Computed values

Compound	Space group	System	Functional	Theoretical band gap [eV]
Pd8SSe	P-4	-	DFT-HSE06	0.0
Hf3NbCN2	I4mm	(100) surface, 4.5 Å film	PBEsol+DMFT	0.0